Calculated properties

compound & symmetry & case & method & remark & result \\
\hline
AlH(CH3)I on Al-terminated γ-TiAl(110) & - & - & rev-vdW-DF2 & some starts fell apart, so it may be short-lived & ΔZPE of adsorption 0.03 eV; total net Bader charge summed over the adsorbate atoms -0.99 e; ΔΦ upon adsorption (1 adsorbate per 1.37 nm²) 0.31 eV; ω_max of the adsorbate (harmonic) 3009 cm^-1 \\
the fourth transition state in the aqueous cleavage of the Si-N bond of Si(OSiH3)(NH2)2-NHSiH3 (a cluster model of silicon oxynitride) by water (helped by H3PO4) & - & 3 further explicit waters, etchant at 1 mol/L, associative path; at this point: H transfer & ωB97M-V/SMD//B3LYP-D4 & - & Si–N(leaving group) Wiberg bond index 0.64; intrinsic atomic orbital (IAO) charge on the Si center 1.73 e; IAO atomic charge on the departing N atom -1.15 e \\
cubic BAs & F-43m, #216 & tantalum at an interstitial site, charge +1 & r2SCAN & - & Ta–B distance to the 3 nearest B neighbors 2.17 Å; stretching force constant between tantalum and each of its 3 nearest boron atoms 10.0 eV/Å²; distance between Ta and its 4th closest B neighbour 2.33 Å; spring constant along the line from tantalum to the 4th closest boron atom 9.6 eV/Å²; Ta–As distance to the 3 nearest As neighbors 2.54 Å; stretching force constant between tantalum and each of its 3 nearest arsenic atoms 8.0 eV/Å² \\
bare monoclinic HfO2(-111) & - & C atom (bonded to 3 H and C) of intact adsorbed EtOH, coverage 0.76 per nm² & HSE06 ΔSCF on r²SCAN+rVV10 geometries & its lab check passed, but had no case like this & C 1s XPS binding energy referred to the vacuum level of the surface before adsorption and calibrated to a single measured peak 290.49 eV \\
aqueous [Co(HO2)(H2O)5]²⁺ ion & - & octahedral, quintet, ligand bound by 1 O, protonated at O; ligand, in any protonation state: peroxide & ωB97M-V/SMD//B3LYP-D4 with no outer waters & a ligand is largely a radical, so the oxidation state is only formal & WBI between Co and the ligand's donor O 0.17; lowest Co–OH2 Wiberg bond index 0.14; max Wiberg BO for Co–aqua bonds 0.18 \\
Ru(0001), with a quarter layer of O in hcp hollows (2×2) & - & Ti atom (in Cl3Ti; bonded to 3 Cl, and to 2 O and Ru of the surface) of reacted TiCl4 (split into Cl3Ti (on O and Ru) and Cl (on Ru)), coverage 0.99 per nm² & r²SCAN+rVV10 & other products may be lower & minimum Ti–Cl bond length 2.21 Å; longest Ti–Cl bond length 2.47 Å; min. Ti-O bond length (to surface) 1.83 Å; Ti-O bond length to surface (max) 1.89 Å; r(Ti_ads–Ru_surf) 2.67 Å; z − z(top heavy atom of the adsorbate-free surface) 1.4 Å \\
amorphous WO3 with 4.1 OH per nm² (a model of tungsten's native oxide) versus amorphous SiO2 with 4.1 OH per nm² & - & initial uptake of tricarbonyl(trimethylenemethane)ruthenium after the inhibitor butylphosphonic acid (100 Pa; a layer with a one-molecule gap in each cell wherever it stays), precursor at 10 Pa & transition-state theory on optB88-vdW//r²SCAN+rVV10 (no better than guessing on published processes) & r2SCAN+rVV10 missed its lab check on sticking probabilities; first steps on ideal surfaces, not a film's selectivity; one patch of a glass that a learned potential made; the reference surface relaxed to a lower form; the slab has a lower form; this approach missed its lab check on selectivity; uptake on SiO2 may be too high; uptake on oxidised W is rough & log10(rate on oxidised W / rate on SiO2) at 150 °C 12.6 \\
Zr7P4 & C2/m & - & r²SCAN+rVV10//rev-vdW-DF2 & not checked against measurements & enthalpy of formation at 298 K from solid Zr and black phosphorus (harmonic approximation) -1.318 eV atom⁻¹ \\